Crystal & Symmetry & Theory & Result \\
\hline
ordered In0.5Al0.5I2 & P2_1/m & r²SCAN+rVV10 & calculated electronic band gap 3.0 eV \\
AgHf2Mo & P4/mmm & DFT-r2SCAN & number of electrons in occupied 5d states per Hf atom 3.0; occupied Hf 5d band center relative to the Fermi level -1.95 eV; number of electrons in occupied 4d states per Mo atom 5.5; occupied Mo 4d band center relative to the Fermi level -1.72 eV; number of electrons in occupied 4d states per Ag atom 9.7; occupied Ag 4d band center relative to the Fermi level -5.53 eV \\
MoV3W4 & P4/mmm & DFT-r2SCAN & L* value 80; a* (CIELAB colour) 2; b* value 1; chroma in the CIE L*a*b* colour space 2 \\
Ra2YCr3O8 & P4/mmm & r²SCAN+U & size of the spin moment per chromium atom with spin-orbit interaction included 2.34 Bohr magnetons; spin contribution to the total magnetic moment with SOC 3.35 μB per formula unit \\
Ga2IrRu & P4/mmm & DFT-r2SCAN & L* value 69; a* (CIELAB colour) 1; b* value -5; chroma in the CIE L*a*b* colour space 5 \\
GaNaO3Rb2 & C2/m & DFT-r2SCAN & formation enthalpy -1.7 eV atom⁻¹ \\
Fe4Mg3O24V6 & P-1 & r²SCAN+U & B0 97 GPa \\
BiCrMgO5 & P2_1/c & r²SCAN+U & B0 71 GPa \\